{"compound": "a-InGaO (In:Ga = 2:1)", "system": "H atom (neighbours Ga at 1.72 Å (which has 4 O), In at 1.90 Å (4 O); nearest O at 2.52 and 2.53 Å) at interstitial H (charge -1; as H on metal; nearest metals Ga at 1.7 Å, In at 1.9 Å, In at 2.9 Å, In at 3.2 Å and Ga at 3.6 Å)", "method": "HSE06 on r2SCAN geometries", "remark": "such values missed their lab check, which had only other elements; a learned potential made the glass; usually not the lowest form at this charge", "²H quadrupole coupling constant C_Q [MHz]": 0.066, "EFG asymmetry parameter η": 0.28}
{"compound": "gas-phase proton-transfer reaction W(NH2)3Cl3 + NH3 → W(NH2)4Cl2 + HCl", "method": "transition-state theory with Eckart tunneling on PBE0-D3(BJ)//ωB97X-D3(BJ) (ωB97X-V for some structures)", "remark": "the same calculation in ωB97M-V missed its lab check on rates", "log₁₀ of the second-order rate constant (cm³ molecule⁻¹ s⁻¹) in the infinite-pressure limit at 100 °C": -17.6, "log₁₀ of the second-order rate constant (cm³ molecule⁻¹ s⁻¹) in the infinite-pressure limit at 200 °C": -16.6, "log₁₀ of the second-order rate constant (cm³ molecule⁻¹ s⁻¹) in the infinite-pressure limit at 300 °C": -15.9, "log₁₀ of the second-order rate constant (cm³ molecule⁻¹ s⁻¹) in the infinite-pressure limit at 400 °C": -15.5}
{"compound": "P_S in free-standing monolayer 2H-MoS2 under 2% biaxial compressive strain", "method": "HSE", "remark": "such sites, shapes and spins missed their lab check", "nearest-neighbor P–Mo distance in charge state -1 [Å]": 2.42, "net Bader charge of P in the -1 charge state [e]": -0.42}
{"compound": "Sb 5-atom cluster supported on TiN(111) with a complete O layer occupying the next layer of N sites", "system": "no chemical reaction with the support", "method": "r2SCAN+rVV10", "remark": "this method missed its lab check; an idealized termination; the flat form isn't level", "E_upright/heaped − E_flat [eV]": -1.67}
{"compound": "wurtzite ZnO", "space_group": "P63mc", "system": "Ir on Zn's site, net spin 1 μB at charge +2 and 2 μB at charge +1", "method": "DD-r2SCAN + one-dimensional multiphonon theory with HSE06 coupling", "remark": "from an extrapolated curve; such values missed their lab check badly, and real capture can be far faster", "direct NMP electron capture cross section, 300 K, charge state +2 [cm²]": 4.3e-14}
{"compound": "In-Ga-Zn oxide (amorphous, 2:2:1 metal atomic ratio)", "system": "O atom (of a hydroxyl; neighbours Zn at 2.02 Å (which has 4 O), In at 2.12 Å (5 O); H at 0.978 Å; 0.98 Å from the defect) at interstitial H (charge +1; as a hydroxyl; nearest metals Zn at 2.4 Å, In at 2.4 Å, Zn at 2.6 Å, Ga at 2.7 Å and Zn at 2.9 Å), 1 eV broadening, energies calibrated against the measured ZnO peak", "method": "r2SCAN with half a core hole", "remark": "not checked against measurements; a learned potential made the glass", "X-ray absorption cross-section σ at O K-edge peak 1 of 2 [Mb]": 1.36, "O K-edge XAS intensity at the top of peak 2 of 2 (as a cross section) [Mb]": 0.60}
{"compound": "Re substituting for W in amorphous W4N", "system": "unweighted average over sites", "method": "RPBE on r2SCAN geometries", "remark": "not checked against measurements; a learned potential made the glass", "E_sub with μ_Re and μ_W set to the bulk elements [eV]": -0.14}
{"compound": "the reaction AlH(CH3)2* → AlH(CH3)* + CH3* on Al-terminated Al3Ta(110) precovered with 8.6 CH3O per nm²", "system": "1.4 nm² cell", "method": "harmonic transition-state theory on rev-vdW-DF2", "remark": "this method missed its lab check on clean surfaces' barriers; the layer has a lower arrangement that the search missed; the surface itself rearranges; the layer rearranges into a higher form than its reference, and a lower one may exist; only an estimate, as no saddle converged", "log10 of the reactive sticking coefficient at 300 °C, neglecting site blocking by the layer": -13.1}